## silicon (100)-(2×1) with a single hydrogen on each dimer atom, etch step (*Si)2(*SiH)SiF + H2O2(g) → (*Si)2SiF(OH) + *SiH(OH) (H2O2 breaking the Si-Si dimer bond), periodic surface cell, 1.18 nm² in area
transition-state theory on r2SCAN+rVV10 results
remark: this method missed its lab check on barriers; a higher saddle may lie on the way; a lower path may exist; a structure isn't fully relaxed; other bonds change too
common logarithm of the reaction frequency per free site in s⁻¹ at 25 °C, gas supplied at 1 Torr: -11.4
common logarithm of the reaction frequency per free site in s⁻¹ at 250 °C, gas supplied at 1 Torr: -5.7
common logarithm of the reaction frequency per free site in s⁻¹ at 600 °C, gas supplied at 1 Torr: -2.4

## amorphous SiO2 with 4.1 Si-CH3 per nm², etch step (*O)2Si(CH3)2 + HCl(g) → (*O)2SiCl(CH3) + CH4(g) (HCl replacing CH3), at the Si that starts bonded to O at 1.64, O at 1.65, C at 1.84 and C at 1.85 Å, whose 1.84 Å bond breaks, 1.45 nm² cell
transition-state theory on HSE06-D3(BJ)//r2SCAN+rVV10 results
remark: r2SCAN+rVV10 missed its lab check on barriers; may include the release of crowding strain; one patch of a glass that a learned potential made; one site of one small amorphous model
decadic logarithm of the barrier-crossing frequency per vacant site in s⁻¹ from the gas at 1 Torr and 25 °C: -25.2
decadic logarithm of the barrier-crossing frequency per vacant site in s⁻¹ from the gas at 1 Torr and 250 °C: -13.4
decadic logarithm of the barrier-crossing frequency per vacant site in s⁻¹ from the gas at 1 Torr and 600 °C: -7.0
log₁₀[k(25 °C)/s⁻¹] for reaction from the adsorbed complex: -21.1
log₁₀[k(250 °C)/s⁻¹] for reaction from the adsorbed complex: -7.2
log₁₀[k(600 °C)/s⁻¹] for reaction from the adsorbed complex: 0.1

## Si0.5Ge0.5(100)-(2×1), with one H on each dimer atom, etch step (*Ge)(*Si)SiF2 + HF(g) → (*Ge)SiF3 + *SiH (HF breaking the Si-Si back bond; once the site has reacted with 1 HF), at the Si that starts bonded to F at 1.60, F at 1.61, Si at 2.35 and Ge at 2.39 Å, whose 2.35 Å bond breaks, 1.22 nm² cell
transition-state theory on RPBE//r2SCAN+rVV10 results
remark: r2SCAN+rVV10 missed its lab check on barriers; one random arrangement of the alloy
decadic logarithm of the barrier-crossing frequency per vacant site in s⁻¹ from the gas at 1 Torr and 25 °C: -21.7
decadic logarithm of the barrier-crossing frequency per vacant site in s⁻¹ from the gas at 1 Torr and 250 °C: -11.1
decadic logarithm of the barrier-crossing frequency per vacant site in s⁻¹ from the gas at 1 Torr and 600 °C: -5.4

## (110)-oriented germanium in which every top surface atom carries one H atom, etch step (*Ge)(*GeH)2GeH + MeOH(g) → (*Ge)(*GeH)2Ge(OCH3) + H2(g) (MeOH replacing H), simulation box with 1.36 nm² in-plane area
transition-state theory on r2SCAN+rVV10 results
remark: this method missed its lab check on barriers
decadic logarithm of the barrier-crossing frequency per vacant site in s⁻¹ from the gas at 1 Torr and 25 °C: -21.4
decadic logarithm of the barrier-crossing frequency per vacant site in s⁻¹ from the gas at 1 Torr and 250 °C: -11.2
decadic logarithm of the barrier-crossing frequency per vacant site in s⁻¹ from the gas at 1 Torr and 600 °C: -5.6
log₁₀[k(25 °C)/s⁻¹] for reaction from the adsorbed complex: -15.0
log₁₀[k(250 °C)/s⁻¹] for reaction from the adsorbed complex: -3.6

## β-Si3N4(0001), surface coverage 6.0 NH2 nm⁻² and 6.0 NH nm⁻², reaction N-Hf(C5H5)(NMe2)2* + NH3 → N-Hf(C5H5)(NH2)(NMe2)* + HNMe2 (co-reactant's ligand exchange; following N-H* + HfCp(NMe2)3 → N-Hf(C5H5)(NMe2)2* + HNMe2; the grafted Hf is bonded to one NH of the surface), slab model with a 1.50 nm² lateral cell
transition-state theory on ωB97M-V//r2SCAN+rVV10 results
remark: r2SCAN+rVV10 missed its lab check on barriers
log10 of the number of barrier crossings per second per free site from the gas at 1 Torr, 100 °C: -4.0
log10 of the number of barrier crossings per second per free site from the gas at 1 Torr, 200 °C: -2.7
log10 of the number of barrier crossings per second per free site from the gas at 1 Torr, 300 °C: -1.9
log10 of the number of barrier crossings per second per free site from the gas at 1 Torr, 400 °C: -1.2
lg(k/s⁻¹), adsorbed state → TS, at 100 °C: 1.9
lg(k/s⁻¹), adsorbed state → TS, at 200 °C: 3.9